Calculated properties

## Al(EtCp)Cl2 adsorbed on Al/Co-terminated CoAl(110)
rev-vdW-DF2 results
Al-C bond length within the adsorbate: 2.16 Å
longest Al-Cl bond length within the adsorbate: 2.30 Å

## Al(CH₃)₂Cl adsorbed on the CH₃-precovered Al-terminated θ-CuAl₂(001) surface (6.8 CH₃/nm²), 1.46 nm² cell
rev-vdW-DF2 results
remark: the surface itself rearranges
Al-C bond length within the adsorbate: 1.96 Å
Al-Cl bond length within the adsorbate: 2.16 Å

## Al(N(CH3)2)2(Me-amd) adsorbed on Al/Sc-terminated Al3Sc(111), Me-amd: N,N'-dimethylacetamidinate
rev-vdW-DF2 results
Al-C bond length within the adsorbate: 2.39 Å
C-C bond length within the adsorbate: 1.50 Å